r2SCAN meta-GGA predicts that the tetragonal barium molybdate(101) surface (terminated by Ba over O, from the bulk band edges) has a CBM depth below vacuum of 1.4 eV.
r2SCAN meta-GGA gives the (11-1) surface of Pt3Ge [C2/m] (ending in Pt over PtGe) a WF of 5.2 eV.
HSE06 hybrid DFT predicts that Ca vacancy in Ca2SiSe4 [Pnma] (site 4c at 0.23 0.25 0.48) has a (-1/0) charge transition level above the VBM of 1.02 eV, a (-1/0) charge transition level below the CBM of 2.44 eV, a (-2/-1) charge transition level above the VBM of 1.14 eV and a (-2/-1) charge transition level below the CBM of 2.32 eV.
r2SCAN with HSE06 band edges gives V_Zr in triclinic Hf3O8Zr [P-1] (in the growth that favours it most) (remark: further charges may be stable) a ΔH_f (E_F = E_VBM + E_g/2) of 2.84 eV.
HSE06 hybrid DFT predicts that the tetragonal Ag2GaInTe4(001) surface [I-4] (terminated by a half-occupied layer of Te over AgGa, from the bulk band edges) has a CBM depth below vacuum of 3.9 eV.
r2SCAN+rVV10 gives the tetragonal FSbSe2Sr(111) surface [P4/nmm] (terminated by a half-occupied layer of F over SbSe) an isotropic part of the surface stress tensor (positive for tension) of -0.5 N/m.
r2SCAN meta-GGA predicts that a random alloy of Ti5Si0.75Ga2.25 [P6_3/mcm] has an average Ti–Si bond length of 2.67 angstrom, an average Ti–Ga bond length of 2.71 angstrom, an average first-neighbour Si–Si interatomic distance of 3.10 angstrom, an average Si–Ga bond length of 3.11 angstrom and an average first-neighbour Ga–Ga interatomic distance of 3.08 angstrom.
r2SCAN on a learned potential's paths gives Pt migration by the vacancy mechanism in CoPt3 [Pm-3m] (path: the easiest) a migration barrier of 1.41 eV.
r2SCAN meta-GGA predicts that the tetragonal GeHf2(100) surface [I4/mcm] (terminated by Hf over Ge) has an out-of-plane displacement of outer hafnium atoms (positive away from the slab centre) of -0.19 angstrom.
HSE06 hybrid DFT gives Al_Mg in tetragonal HfMgN2 [I4_1/amd] a (0/+1) charge transition level above the VBM of 1.78 eV and a (0/+1) charge transition level below the CBM of 0.00 eV.
r2SCAN meta-GGA predicts that a neutral Ir vacancy in IrSn4 [I41/acd] (Ir-rich) has an unrelaxed defect formation energy of 2.34 eV and a change in total magnetization of 0.0 Bohr magnetons.
r2SCAN with HSE06 band edges gives Se_Br in tetragonal Bi2BrNdO4 [P4/mmm] (in the growth that favours it most) (remark: further charges may be stable) a ΔH_f (E_F = E_VBM + E_g/2) of 0.62 eV.
r2SCAN with HSE06 band edges gives O_i in tetragonal O8TiZr3 [I-42m] (in the growth that favours it most) (remark: further charges may be stable) a formation energy at the VBM for charge state 0 of 2.91 eV, a formation energy at the VBM for charge state -1 of 5.52 eV and a formation energy at the VBM for charge state -2 of 7.77 eV.
r2SCAN meta-GGA gives the (10-10) surface of GdPdSb [P63mc] (ending in half a plane of Gd over PdSb) a surface formation energy of 1.4 J/m2.
r2SCAN+U predicts that the (100) facet of pyroxmangite (manganese metasilicate) (terminated by O (out of MnO3) over Mn (out of MnO), O (out of MnO), MnO2 (out of MnO3) and Si) has an energy of occupied surface states above the valence band maximum of 0.32 eV, an energy of the lowest unoccupied surface state below the CBM of 0.45 eV and an isotropic part of the surface stress tensor (positive for tension) of 1.2 N/m.
DD-RSH-CAM gives Nb on Zr's site in Ca2HfZrO6 [P21/c] a (0/+1) charge transition level above the VBM of 4.95 eV, a (0/+1) charge transition level below the CBM of 2.30 eV, a (-1/0) charge transition level above the VBM of 5.59 eV, a (-1/0) charge transition level below the CBM of 1.66 eV, a (-2/-1) charge transition level above the VBM of 6.52 eV and a (-2/-1) charge transition level below the CBM of 0.73 eV.
r2SCAN+rVV10 gives the (102) surface of NbV3O10 [P-4m2] (ending in 2 O (out of NbO3) over V (out of VO), O, VO (out of VO3) and 2 O, from the bulk band edges) an ionization energy of 7.4 eV.
r2SCAN+rVV10 predicts that the tetragonal lanthanum ditelluride(100) surface [P4/nmm] (terminated by LaTe2 over LaTe2) has an isotropic part of the surface stress tensor (positive for tension) of 0.5 N/m.
HSE06 hybrid DFT gives O_i in monoclinic Al2La4O9 [P2_1/c] (remark: further charges may be stable) a (-2/0) charge transition level above the VBM of 2.61 eV and a (-2/0) charge transition level below the CBM of 3.11 eV.
r2SCAN with HSE06 band edges predicts that F_S in tetragonal Mg5S4Se [I4/mmm] (site 4e at 0 0 0.1) has a number of unpaired electrons in the +1 charge state of 0.00 and a number of unpaired electrons in the 0 charge state of 1.
r2SCAN with HSE06 band edges predicts that V_Cu in tetragonal Cu2MgO4 [I4_1/a] (remark: further charges may be stable) has a (+2/+3) charge transition level above the VBM of 0.27 eV, a (+2/+3) charge transition level below the CBM of 1.85 eV, a (+1/+2) charge transition level above the VBM of 1.27 eV, a (+1/+2) charge transition level below the CBM of 0.85 eV, a (-1/+1) charge transition level above the VBM of 1.85 eV and a (-1/+1) charge transition level below the CBM of 0.26 eV.
HSE06 hybrid DFT predicts that N_O in triclinic O9P2Ti2 [P-1] (site 2i at 0.1 0.24 0.21) has a (0/+1) charge transition level above the VBM of 1.24 eV, a (0/+1) charge transition level below the CBM of 3.56 eV, a (-1/0) charge transition level above the VBM of 2.11 eV and a (-1/0) charge transition level below the CBM of 2.69 eV.
r2SCAN+rVV10 gives a self-trapped hole in hexagonal CuSbSr [P6_3/mmc] (remark: no self-trapped carrier was found) an E_ST of 0.00 eV.
r2SCAN+U gives V_Sr⁰ in brownmillerite Co2O5Sr2 [Ima2] (Sr-rich) an unrelaxed defect formation energy of 9.19 eV.